Calculations on a free-standing (0001) film of 4 cation layers cut from hexagonal (P-3m1) La2O3 (orientation referred to a 3.9 Å × 3.9 Å × 6.1 Å cell, 2×2 periodic cell, after adsorption of 5 H2O per 53 Å² on each face) with r2SCAN+rVV10 (remark: not checked against measurements; the film left that phase as it relaxed, and what it became depends on the search; the phase may yet survive in DFT; sensitive to the arrangement of H) yield a magnitude of the difference between its faces' vacuum levels of 0.01 eV. With rev-vdW-DF2, we obtain for Ni(Me-amd)2 adsorbed on Ni/Si-terminated NiSi(111) (Me-amd: N,N'-dimethylacetamidinate) a zero-point energy change on adsorption of 0.12 eV, a net Bader charge on the adsorbate of -1.37 e, a work function change on adsorption (one adsorbate per 1.54 nm²) of -1.45 eV and a highest harmonic wavenumber of the adsorbate of 3074 cm-1. Calculations on the N_O defect in a-In-Ga-Zn-O with a cation ratio of In:Ga:Zn = 3:2:1 (site: O, original coordination: 2 Ga (1.98, 2.11 Å) + 2 In (2.12, 2.19 Å), Fermi level: CBM, reference states: ½N2 and ½O2) with HSE06 (remark: a learned potential made the glass; not checked against measurements, and a related check on crystals missed; a single hole may be bound too weakly; one site in one model) yield a formation energy (charge 0) of 4.84 eV. With harmonic transition-state theory on RPBE//rev-vdW-DF2, we obtain for the surface reaction SiH3N(C(CH3)(NCH3))(CH3)(ads) → Me-amd(ads) + SiH3(ads) on Ru(10-15) (Me-amd: N,N'-dimethylacetamidinate) (remark: it probably has a faster way to split; further bonds break past the saddle) a log10 of the forward rate constant in s⁻¹ (200 °C) of 5.0, a log10 of the forward rate constant in s⁻¹ (300 °C) of 6.5, a log10 of the forward rate constant in s⁻¹ (400 °C) of 7.5, a log10 of the backward rate constant in s⁻¹ (300 °C, per site at unit coverages) of -1.0 and a log10 of the reaction probability per collision from the gas (300 °C) of 0.0. Calculations on the aqueous cleavage of the Si-O bond of Si(OH)3-OAl(OH)3⁻ (a cluster model of a silicate of Al) by water (associative route in pure H₂O, 3 explicit waters in addition to the reactants) with B3LYP-D4/C-PCM (remark: this method missed its lab check; the metal has fewer neighbors than in many solids, so may react far more easily than its film; the metal may hold too few waters; forms with a further bridge, which can be much lower, were left out) yield a Gibbs energy rise at 25 °C (between the two points that set ωB97M-V's barrier) of 119.4 kJ/mol. With rev-vdW-DF2, we obtain for the TaSi2(10-12) slab with one Ru atom substituted at the Ta site 1.2 Å below its Si-terminated surface a height of Ru above the clean surface's top atoms of -1.44 Å, a displacement of Ru from the lattice site of 0.24 Å, a distance from Ru to the nearest Si of 2.43 Å, a Bader charge of Ru of -0.69 e and a largest displacement of a host atom of 0.11 Å. Calculations on O atom elimination from FeOCl upon gas-phase electron capture to leave the FeCl⁻ anion with CCSD(T)//ωB97X-D3(BJ) (remark: not checked against measurements; some of this molecule's thresholds have a large triples correction; a ground state's spin is unsure) yield a thermochemical threshold energy at 0 K of 3.17 eV. Calculations on a W atom (bonded to 6 F, and to 2 Si and Ti of the surface) of intact adsorbed WF6 on clean (001) face of TiSi2 in the C54 structure (adsorption density 0.64 nm⁻²) with RPBE ΔSCF on r2SCAN+rVV10 geometries (remark: not checked against measurements; the thin slab distorts; the surface is metastable, as it has a lower form; at best metastable, as a reacted form is lower; less sure for a transition metal in a compound) yield a core-level W 4f7/2 binding-energy shift (relative to W bonded to 6 F in gaseous WF6, after adding the adsorbate-free surface's work function) of -8.31 eV. With LC-ωPBE-D3(BJ)/SMD//B3LYP-D4, we obtain for aqueous-phase scission of the scandium–oxygen bond in ScF2(H2O)-OSc(OH)2(H2O) (a molecular model for Sc2O3) by the F⁻ ion (3 additional explicit H₂O, etchant at 1 mol L⁻¹, path starting with binding of the new group at the metal center) (remark: this method missed its lab check; the metal has fewer neighbors than in many solids, so may react far more easily than its film; the metal may hold too few waters; ωB97M-V's barriers on metals are below measured ones; forms with a further bridge, which can be much lower, were left out) a Gibbs energy barrier at 25 °C (largest rise from the reactants or any minimum reached first) of 51.4 kJ/mol and a log10 of the Eyring rate per bond in s⁻¹ (25 °C, 1 mol/L of etchant) of 3.8. With r2SCAN, we obtain for a palladium-on-aluminum substitution in Al1 Ru1 (Pm-3m, No. 221) (remark: not checked against measurements) a formation energy relative to that of Pd's most stable site (extreme Ru-rich limit, where a native defect costs no energy) of 1.42 eV, a formation energy relative to that of Pd's most stable site (extreme Al-rich limit, where a native defect costs no energy) of 3.32 eV and a formation energy relative to that of Pd's most stable site (chemical potentials midway between their two extremes) of 2.37 eV. Calculations on a nitrogen-on-oxygen substitution paired with a tungsten-on-indium substitution in Ga1 In1 O4 Zn1 (P2/m, No. 10) (row-ordered Ga/Zn, charge state +2, Cs symmetry) with r2SCAN yield a bond length N-W (at the defect) of 1.801 Å and a net spin moment of 0 μB. Calculations on the third transition state for Si–N bond cleavage by aqueous OH⁻ in the silicon nitride cluster model Si(OH)3-NHSi(OH)3 (3 further explicit waters, etchant at 1 mol/L, associative path; at this point: Si-N breaks) with ωB97M-V/SMD//B3LYP-D4 yield a Si-N Wiberg bond order (bond to the leaving group) of 0.22, an intrinsic atomic orbital charge on the central Si of 1.89 e and an intrinsic atomic orbital charge on the leaving N of -1.00 e. Calculations on the ligand transfer F* + Sn(acac)2 → acac* + SnF(acac), which hands acac to the added Al atom (originally bonded to 5 F) on α-AlF3(01-12) with one added AlF3 unit (1.92 nm² cell) with rev-vdW-DF2//r2SCAN+rVV10 (remark: r2SCAN+rVV10 missed its lab check on barriers; a barrierless path may exist; a lower path may exist; the product has a lower form) yield an overall barrier (largest rise from any state to a later one, desorption included) of 1.48 eV. Calculations on the reaction PH3(g) → PH2* + H* (dissociative adsorption) at two bonded surface atoms (bare Ge and bare Ge) on H/Si(110) surface, H-covered everywhere but the reaction site (surface supercell of 1.25 nm²) with r2SCAN+rVV10 (remark: not checked against measurements) yield an adsorption energy before reaction (negative if bound) of -0.90 eV and a reaction energy (from the separated reactants to the product) of -1.74 eV. Calculations on a C atom (in C3H7AlO; bonded to H, O and 2 C) of the adsorbed product of the step O-H* + O-AlMe(OiPr)* → (O)2Al(OiPr)* + CH4 (earlier: AlMe2(OiPr) monomer binds at O-H and loses Me as CH4) on amorphous SiO2 surface at a coverage of 4.1 OH per nm² (adsorption density 0.69 nm⁻²) with HSE06 ΔSCF on r2SCAN+rVV10 geometries (remark: its lab check passed, but had no case like this; one small patch, and a learned potential made the glass; the surface is metastable, as it has a lower form; the product may have lower forms) yield a core-level C 1s binding energy (from the vacuum level of the adsorbate-free surface, calibrated to one measured line) of 292.54 eV. Calculations on interstitial H in HfZrO4 (P-1) (an ordered alloy) with HSE06 (remark: a lower state may be missing) yield a highest stable charge of 1 e and a lowest stable charge of -1 e.